| compound | symmetry | case | functional | root-mean-square displacement of N along one axis at 298 K by a learned potential [Å] |
|---|---|---|---|---|
| Th2RuN3 | Immm | element: N | PET-MAD, harmonic, on a structure that the potential relaxed and DFT didn't | 0.077 |